Simulation summary

monoclinic CdCu8Sr15O24 (No. 5) / r²SCAN+U / magnetic moment: 0.00 μB/atom
Zr5Zn4 (P63/mcm) / DFT-r2SCAN / shear modulus: 47 GPa / Young's modulus: 122 GPa
Rb2ErCl5 (Pnma), (100) surface / r²SCAN+rVV10 / surface energy: 0.24 J/m2
orthorhombic NbTiBiO6 (No. 33), (2 1 0) slab / DFT-r2SCAN / adsorption energy of NH3 by r2SCAN: -1.14 eV
HfNb4Sb4 (I4/m), (110) surface / DFT-r2SCAN / work function: 4.20 eV
monoclinic Co3NaO6 (No. 12) / r²SCAN, with faces that a learned potential relaxed and DFT didn't / formation energy of a 5 nm particle, from slabs that a learned potential relaxed and DFT didn't: -1.257 eV per atom
tetragonal Mo4VSi3 (No. 140) / DFT-r2SCAN / bulk modulus: 250 GPa
tetragonal CaRb2F4 (No. 139) / r²SCAN+rVV10 / volume: 19.2 Å³/atom
rhombohedral Sc3C (No. 166) / DFT-r2SCAN / volume: 20.0 Å³/atom
monoclinic Nd2BC (No. 12) / r²SCAN+D4 / formation energy: -0.41 eV/atom
tetragonal BeZn3S4 (No. 121), (1 0 2) slab / DFT-r2SCAN (remark: on (102), next to S and Zn) / barrier to splitting gaseous H2 in r2SCAN: 1.068 eV / barrier to splitting adsorbed H2 in r2SCAN: 1.14 eV / transition-state energy for splitting H2 in r2SCAN: 1.07 eV / energy of H2's fragments side by side in r2SCAN: 0.84 eV
trigonal Zr3TeCl7 (No. 164), (0001) slab, slab: large / the study of adsorption in HSE06+D4 (starting from r²SCAN+rVV10's structures) / adsorption energy of CO by HSE06+D4: -0.13 eV
triclinic PtNi7Si8 (No. 2), (1 -1 0) slab, ISPIN = 1 / r²SCAN+rVV10 / surface energy: 2.11 J/m2
rhombohedral GaNaO2 (No. 166) / DFT-HSE06 / calculated least direct gap: 5.24 eV / calculated band gap with spin-orbit coupling: 5.03 eV
trigonal WSc2Ba3O9 (No. 164) / DFT-r2SCAN / formation energy: -3.33 eV/atom
Sc5SbTe5 (C2/m), (101) surface / r²SCAN+rVV10 / surface energy: 0.57 J/m2
2H β-CuSCN, B_C / the study of a defect (r²SCAN, against HSE06's band edges) / dopant's formation energy in mid-gap: 2.03 eV
cubic In31IrSb32 (No. 215) / r²SCAN+rVV10 / magnetic moment: 0.00 μB/atom
monoclinic Na2Mn2C12O12·2H2O (No. 14) / DFT-r2SCAN / magnetic moment: 0.00 μB/atom
orthorhombic NbH (No. 67) / DFT-r2SCAN / magnetic moment: 0.00 μB/atom
TmAgSi (P-62m) / DFT-r2SCAN (remark: 4f moments left out) / magnetic moment: 0.00 μB/atom
Al17O21N3 (P1), Cd on Al's site / the study of a defect (r²SCAN, along one configuration coordinate) / width of the defect's emission band at half its height, at 300 K: 0.76 eV / defect's Huang-Rhys factor: 14.9
tetragonal Sn8Zn7CaAs16 (No. 82) / HSEsol / volume: 25.5 Å³/atom
orthorhombic TiRb2As2O8 (No. 62) / DFT-HSE06 / calculated least direct gap: 5.74 eV